Calculated properties

At the DFT (PBEsol) level, KRbLi2ZrTe4 (space group P2) shows a longitudinal wave velocity of the polycrystalline aggregate of 2.441 km/s, a shear sound speed (polycrystalline) of 1.353 km/s and a θD from elastic constants of 138.7 K.
According to HSE06 hybrid DFT, Mg2AgZn2Hg (space group C2/m) (+0.75% biaxial strain in the (001) plane) has a computed bandgap of 0.00 eV.